1. monoclinic Ge1 N4 Si1 Sn1 [Pm], neutral Va<sub>Ge</sub> defect (site 1 of 2), simulation box of 28 atoms: DFT (PBEsol) avg. 1NN radial relaxation around the defect (+ outward, − inward) 0.164 Å, maximum atomic displacement in the host lattice 0.401 Å
2. body-centered cubic Nb: WC density of states within about 0.4 eV of the Fermi energy 1.399 states/eV per atom
3. rhombohedral As1 Ga7 P3 Sb3 [R3]: PET-OMAD-S (machine-learned potential) elastic modulus C<sub>44</sub> 31.64 GPa, maximum zone-centre vibrational frequency of the computational cell 348.1 cm-1, formation energy referenced to the R3 phases of Ga<sub>7</sub>As<sub>4</sub>Sb<sub>3</sub> and Ga<sub>7</sub>P<sub>4</sub>Sb<sub>3</sub> 0.885 meV/atom, polycrystalline Poisson's ratio ν (Hill average) 0.256, calculated Vickers hardness (empirical relation) 5.452 GPa, aggregate compressional wave velocity V<sub>P</sub> 4.639 km s⁻¹
4. orthorhombic Al1 Cu1 Ru2 [Pmn2<sub>1</sub>], (100) surface, 6.5-Å-thick slab: DFT (PBE) (remark: doubtful: it includes the strain energy of another functional's geometry) surface energy per unit area 1.6 J/m^2
5. NaBiS2 [I41/amd]: DFT-LDA atomic volume 22 Å3/atom
6. tetragonal ordered Ga<sub>0.5</sub>Al<sub>0.5</sub>Sb [P-4m2]: DFT (PBE) bulk modulus B<sub>0</sub> 48 GPa
7. MgCuAl2 [Cmcm], neutral Al vacancy, 32-atom cell, from the pure elements: DFT-LDA (remark: doubtful: it includes the strain energy of another functional's geometry) defect formation energy 1.9 eV
8. TaV<sub>2</sub> Laves phase [Fd-3m], neutral Va<sub>V</sub> defect, 24-atom supercell, Ta-rich conditions: DFT (PBEsol) defect formation energy 2.6 eV